DFT results

With LDA, we obtain for the tetragonal EuRh2As2(100) surface (I4/mmm, #139) (4.0 Å film) a net magnetization of 1.35 μ_B/atom.
With PBEsol, we obtain for monoclinic Mn2VPO7 (Cm, #8) a net magnetization of 0.91 μ_B/atom.
Calculations on GdCoNi4 (Cmmm) with r²SCAN yield a net magnetization of 1.71 μ_B/atom.
With PBE, we obtain for the (11-20) facet of hexagonal europium digermanide (EuGe2) (P6/mmm, #191) (6.6 Å film) a net magnetization of 2.33 μ_B/atom.